DFT results

| compound | symmetry | case | theory | Q_Bader(Au), lowest-energy state [e] | magnetic moment of Au in the lowest-energy state [Bohr magnetons] | defect-induced volume change upon relaxation, lowest-energy state [Å^3] | shortest Au–Al interatomic distance in the most stable configuration [Å] | shortest Au–Ti interatomic distance in the most stable configuration [Å] | shortest Au–N interatomic distance in the most stable configuration [Å] |
|---|---|---|---|---|---|---|---|---|---|
| titanium aluminum nitride TiAlN2 | I4_1/amd, No. 141 | vacancy-mediated migration of gold, ordered alloy, substitutional on the N site, paired with a N vacancy | r2SCAN | -1.94 | 0.01 | 18.5 | 2.23 | 2.38 | 2.82 |